Calculated properties

[scalar-relativistic r²SCAN] Sn + Sb system (two neutral atoms in free space), in the lowest electronic state located: highest occupied orbital eigenvalue εH at 0.35 Å = -6.38 eV, highest occupied orbital eigenvalue εH at 0.4 Å = -6.52 eV, highest occupied orbital eigenvalue εH at 0.45 Å = -6.09 eV, highest occupied orbital eigenvalue εH at 0.5 Å = -4.04 eV, highest occupied orbital eigenvalue εH at 0.6 Å = -4.30 eV, highest occupied orbital eigenvalue εH at 0.7 Å = -2.97 eV
[scalar-relativistic r²SCAN] an isolated pair of neutral Sc and Br atoms, lowest electronic state found: highest occupied orbital eigenvalue εH at 2 Å = -2.80 eV, highest occupied orbital eigenvalue εH at 2.2 Å = -3.20 eV
[scalar-relativistic r²SCAN] an isolated pair of neutral Br and W atoms, lowest electronic state found: highest occupied orbital eigenvalue εH at 1.4 Å = -3.52 eV, highest occupied orbital eigenvalue εH at 1.5 Å = -3.25 eV, highest occupied orbital eigenvalue εH at 1.6 Å = -3.81 eV, highest occupied orbital eigenvalue εH at 1.8 Å = -3.93 eV, highest occupied orbital eigenvalue εH at 2 Å = -4.23 eV, highest occupied orbital eigenvalue εH at 2.2 Å = -4.62 eV
[scalar-relativistic r²SCAN] P + Zn system (two neutral atoms in free space), in the lowest electronic state located: highest occupied orbital eigenvalue εH at 1.8 Å = -5.05 eV, highest occupied orbital eigenvalue εH at 2 Å = -4.80 eV, highest occupied orbital eigenvalue εH at 2.2 Å = -4.80 eV
[scalar-relativistic r²SCAN] Y + Pb system (two neutral atoms in free space), in the lowest electronic state located: highest occupied orbital eigenvalue εH at 1.4 Å = -3.34 eV, highest occupied orbital eigenvalue εH at 1.5 Å = -3.95 eV, highest occupied orbital eigenvalue εH at 1.6 Å = -3.91 eV, highest occupied orbital eigenvalue εH at 1.8 Å = -3.89 eV, highest occupied orbital eigenvalue εH at 2 Å = -3.95 eV, highest occupied orbital eigenvalue εH at 2.2 Å = -3.92 eV
[scalar-relativistic r²SCAN] V + Au system (two neutral atoms in free space), in the lowest electronic state located: highest occupied orbital eigenvalue εH at 0.7 Å = -4.16 eV, highest occupied orbital eigenvalue εH at 0.8 Å = -3.82 eV, highest occupied orbital eigenvalue εH at 0.9 Å = -3.70 eV, highest occupied orbital eigenvalue εH at 1 Å = -4.05 eV, highest occupied orbital eigenvalue εH at 1.1 Å = -4.11 eV, highest occupied orbital eigenvalue εH at 1.2 Å = -3.98 eV
[scalar-relativistic r²SCAN] Na + Br system (two neutral atoms in free space), in the lowest electronic state located: highest occupied orbital eigenvalue εH at 0.5 Å = -4.83 eV, highest occupied orbital eigenvalue εH at 0.6 Å = -4.89 eV, highest occupied orbital eigenvalue εH at 0.7 Å = -4.81 eV, highest occupied orbital eigenvalue εH at 0.8 Å = -4.78 eV, highest occupied orbital eigenvalue εH at 0.9 Å = -4.70 eV, highest occupied orbital eigenvalue εH at 1 Å = -4.61 eV
[scalar-relativistic r²SCAN] an isolated pair of neutral As atoms, lowest electronic state found: highest occupied orbital eigenvalue εH at 1.2 Å = -4.81 eV, highest occupied orbital eigenvalue εH at 1.3 Å = -5.31 eV, highest occupied orbital eigenvalue εH at 1.4 Å = -5.75 eV, highest occupied orbital eigenvalue εH at 1.5 Å = -6.11 eV, highest occupied orbital eigenvalue εH at 1.6 Å = -6.41 eV, highest occupied orbital eigenvalue εH at 1.8 Å = -6.81 eV
[scalar-relativistic r²SCAN] Mo + Ta system (two neutral atoms in free space), in the lowest electronic state located: highest occupied orbital eigenvalue εH at 1.4 Å = -3.32 eV, highest occupied orbital eigenvalue εH at 1.5 Å = -3.59 eV, highest occupied orbital eigenvalue εH at 1.6 Å = -3.91 eV, highest occupied orbital eigenvalue εH at 1.8 Å = -4.26 eV, highest occupied orbital eigenvalue εH at 2 Å = -3.94 eV
[scalar-relativistic r²SCAN] Cd + Ba system (two neutral atoms in free space), in the lowest electronic state located: highest occupied orbital eigenvalue εH at 0.35 Å = -2.48 eV, highest occupied orbital eigenvalue εH at 0.4 Å = -3.07 eV, highest occupied orbital eigenvalue εH at 0.45 Å = -5.60 eV, highest occupied orbital eigenvalue εH at 0.5 Å = -5.96 eV, highest occupied orbital eigenvalue εH at 0.6 Å = -4.99 eV, highest occupied orbital eigenvalue εH at 0.7 Å = -3.62 eV
[scalar-relativistic r²SCAN] Sc + W system (two neutral atoms in free space), in the lowest electronic state located: highest occupied orbital eigenvalue εH at 0.3 Å = -4.58 eV, highest occupied orbital eigenvalue εH at 0.35 Å = -4.98 eV, highest occupied orbital eigenvalue εH at 0.4 Å = -4.72 eV, highest occupied orbital eigenvalue εH at 0.45 Å = -4.52 eV, highest occupied orbital eigenvalue εH at 0.5 Å = -4.45 eV, highest occupied orbital eigenvalue εH at 0.6 Å = -4.40 eV
[scalar-relativistic r²SCAN] C + O system (two neutral atoms in free space), in the lowest electronic state located: highest occupied orbital eigenvalue εH at 0.05 Å = -5.04 eV, highest occupied orbital eigenvalue εH at 0.07 Å = -5.69 eV, highest occupied orbital eigenvalue εH at 0.1 Å = -6.02 eV, highest occupied orbital eigenvalue εH at 0.125 Å = -5.36 eV, highest occupied orbital eigenvalue εH at 0.15 Å = -4.90 eV, highest occupied orbital eigenvalue εH at 0.2 Å = -4.37 eV
[scalar-relativistic r²SCAN] Co + Sr system (two neutral atoms in free space), in the lowest electronic state located: highest occupied orbital eigenvalue εH at 0.25 Å = -3.01 eV, highest occupied orbital eigenvalue εH at 0.3 Å = -3.82 eV, highest occupied orbital eigenvalue εH at 0.35 Å = -4.49 eV, highest occupied orbital eigenvalue εH at 0.4 Å = -5.11 eV, highest occupied orbital eigenvalue εH at 0.45 Å = -5.03 eV, highest occupied orbital eigenvalue εH at 0.5 Å = -3.83 eV
[scalar-relativistic r²SCAN] P + Ba system (two neutral atoms in free space), in the lowest electronic state located: highest occupied orbital eigenvalue εH at 1.2 Å = -2.07 eV, highest occupied orbital eigenvalue εH at 1.3 Å = -1.69 eV, highest occupied orbital eigenvalue εH at 1.4 Å = -2.54 eV, highest occupied orbital eigenvalue εH at 1.5 Å = -2.53 eV, highest occupied orbital eigenvalue εH at 1.6 Å = -2.48 eV, highest occupied orbital eigenvalue εH at 1.8 Å = -2.66 eV
[scalar-relativistic r²SCAN] F + Ga system (two neutral atoms in free space), in the lowest electronic state located: highest occupied orbital eigenvalue εH at 0.45 Å = -3.43 eV, highest occupied orbital eigenvalue εH at 0.5 Å = -3.20 eV, highest occupied orbital eigenvalue εH at 0.6 Å = -2.82 eV, highest occupied orbital eigenvalue εH at 0.7 Å = -3.04 eV, highest occupied orbital eigenvalue εH at 0.8 Å = -2.68 eV, highest occupied orbital eigenvalue εH at 0.9 Å = -3.40 eV
[scalar-relativistic r²SCAN] Zr + La system (two neutral atoms in free space), in the lowest electronic state located: highest occupied orbital eigenvalue εH at 2.4 Å = -3.22 eV
[scalar-relativistic r²SCAN] B + Cs system (two neutral atoms in free space), in the lowest electronic state located (remark: the basis may hold a barely bound electron too tightly): highest occupied orbital eigenvalue εH at 0.15 Å = -0.91 eV, highest occupied orbital eigenvalue εH at 0.45 Å = -0.90 eV
[scalar-relativistic r²SCAN] Co + W system (two neutral atoms in free space), in the lowest electronic state located: highest occupied orbital eigenvalue εH at 0.3 Å = -5.62 eV, highest occupied orbital eigenvalue εH at 0.35 Å = -7.18 eV, highest occupied orbital eigenvalue εH at 0.4 Å = -5.64 eV, highest occupied orbital eigenvalue εH at 0.45 Å = -4.99 eV, highest occupied orbital eigenvalue εH at 0.5 Å = -4.47 eV, highest occupied orbital eigenvalue εH at 0.6 Å = -4.01 eV
[scalar-relativistic r²SCAN] an isolated pair of neutral Mg and Hf atoms, lowest electronic state found: highest occupied orbital eigenvalue εH at 0.25 Å = -4.65 eV, highest occupied orbital eigenvalue εH at 0.3 Å = -3.47 eV, highest occupied orbital eigenvalue εH at 0.35 Å = -3.54 eV, highest occupied orbital eigenvalue εH at 0.4 Å = -3.70 eV, highest occupied orbital eigenvalue εH at 0.45 Å = -3.84 eV, highest occupied orbital eigenvalue εH at 0.5 Å = -3.73 eV
[scalar-relativistic r²SCAN] C + Cd system (two neutral atoms in free space), in the lowest electronic state located: highest occupied orbital eigenvalue εH at 1.6 Å = -5.91 eV, highest occupied orbital eigenvalue εH at 1.8 Å = -5.88 eV, highest occupied orbital eigenvalue εH at 2 Å = -5.70 eV
[scalar-relativistic r²SCAN] Na + Cd system (two neutral atoms in free space), in the lowest electronic state located: highest occupied orbital eigenvalue εH at 3 Å = -3.03 eV
[scalar-relativistic r²SCAN] an isolated pair of neutral Sr and Hg atoms, lowest electronic state found: highest occupied orbital eigenvalue εH at 2.4 Å = -2.79 eV, highest occupied orbital eigenvalue εH at 2.6 Å = -3.15 eV, highest occupied orbital eigenvalue εH at 2.8 Å = -3.22 eV, highest occupied orbital eigenvalue εH at 3 Å = -3.29 eV, highest occupied orbital eigenvalue εH at 3.25 Å = -3.37 eV, highest occupied orbital eigenvalue εH at 3.5 Å = -3.43 eV
[scalar-relativistic r²SCAN] Be + Sr system (two neutral atoms in free space), in the lowest electronic state located: highest occupied orbital eigenvalue εH at 1.4 Å = -3.58 eV, highest occupied orbital eigenvalue εH at 1.5 Å = -3.59 eV, highest occupied orbital eigenvalue εH at 1.6 Å = -3.60 eV, highest occupied orbital eigenvalue εH at 1.8 Å = -3.62 eV, highest occupied orbital eigenvalue εH at 2 Å = -3.25 eV, highest occupied orbital eigenvalue εH at 2.2 Å = -2.81 eV
[scalar-relativistic r²SCAN] F + Lu system (two neutral atoms in free space), in the lowest electronic state located: highest occupied orbital eigenvalue εH at 0.5 Å = -5.10 eV, highest occupied orbital eigenvalue εH at 0.6 Å = -3.77 eV, highest occupied orbital eigenvalue εH at 0.7 Å = -2.73 eV, highest occupied orbital eigenvalue εH at 0.8 Å = -2.86 eV, highest occupied orbital eigenvalue εH at 0.9 Å = -2.94 eV, highest occupied orbital eigenvalue εH at 1 Å = -3.42 eV
[scalar-relativistic r²SCAN] F + Rb system (two neutral atoms in free space), in the lowest electronic state located: highest occupied orbital eigenvalue εH at 1.6 Å = -4.77 eV, highest occupied orbital eigenvalue εH at 1.8 Å = -5.33 eV
[scalar-relativistic r²SCAN] Ne + Au system (two neutral atoms in free space), in the lowest electronic state located: highest occupied orbital eigenvalue εH at 0.25 Å = -2.38 eV, highest occupied orbital eigenvalue εH at 0.3 Å = -1.86 eV, highest occupied orbital eigenvalue εH at 0.35 Å = -2.31 eV, highest occupied orbital eigenvalue εH at 0.4 Å = -2.99 eV, highest occupied orbital eigenvalue εH at 0.45 Å = -4.14 eV, highest occupied orbital eigenvalue εH at 0.5 Å = -4.59 eV
[scalar-relativistic r²SCAN] an isolated pair of neutral F and Hg atoms, lowest electronic state found: highest occupied orbital eigenvalue εH at 2 Å = -6.94 eV
[scalar-relativistic r²SCAN] Br + La system (two neutral atoms in free space), in the lowest electronic state located: highest occupied orbital eigenvalue εH at 0.3 Å = -3.88 eV, highest occupied orbital eigenvalue εH at 0.35 Å = -3.26 eV, highest occupied orbital eigenvalue εH at 0.4 Å = -3.00 eV, highest occupied orbital eigenvalue εH at 0.45 Å = -3.15 eV, highest occupied orbital eigenvalue εH at 0.5 Å = -4.25 eV, highest occupied orbital eigenvalue εH at 0.6 Å = -3.10 eV
[scalar-relativistic r²SCAN] Be + K system (two neutral atoms in free space), in the lowest electronic state located: highest occupied orbital eigenvalue εH at 0.07 Å = -3.57 eV, highest occupied orbital eigenvalue εH at 0.1 Å = -3.36 eV, highest occupied orbital eigenvalue εH at 0.125 Å = -3.29 eV, highest occupied orbital eigenvalue εH at 0.15 Å = -3.26 eV, highest occupied orbital eigenvalue εH at 0.2 Å = -3.23 eV, highest occupied orbital eigenvalue εH at 0.25 Å = -3.17 eV
[scalar-relativistic r²SCAN] P + Zr system (two neutral atoms in free space), in the lowest electronic state located: highest occupied orbital eigenvalue εH at 1.1 Å = -3.68 eV, highest occupied orbital eigenvalue εH at 1.2 Å = -3.25 eV, highest occupied orbital eigenvalue εH at 1.3 Å = -2.77 eV, highest occupied orbital eigenvalue εH at 1.4 Å = -3.54 eV, highest occupied orbital eigenvalue εH at 1.5 Å = -3.68 eV, highest occupied orbital eigenvalue εH at 1.6 Å = -3.86 eV
[scalar-relativistic r²SCAN] isolated neutral Se–Se diatomic system, in the lowest electronic state located: highest occupied orbital eigenvalue εH at 0.6 Å = -3.51 eV, highest occupied orbital eigenvalue εH at 0.7 Å = -3.06 eV, highest occupied orbital eigenvalue εH at 0.8 Å = -3.08 eV, highest occupied orbital eigenvalue εH at 0.9 Å = -3.16 eV, highest occupied orbital eigenvalue εH at 1 Å = -3.27 eV, highest occupied orbital eigenvalue εH at 1.1 Å = -3.41 eV
[scalar-relativistic r²SCAN] Ni + Sb system (two neutral atoms in free space), in the lowest electronic state located: highest occupied orbital eigenvalue εH at 0.3 Å = -2.43 eV, highest occupied orbital eigenvalue εH at 0.35 Å = -4.67 eV, highest occupied orbital eigenvalue εH at 0.4 Å = -4.71 eV, highest occupied orbital eigenvalue εH at 0.45 Å = -7.21 eV, highest occupied orbital eigenvalue εH at 0.5 Å = -5.87 eV, highest occupied orbital eigenvalue εH at 0.6 Å = -5.34 eV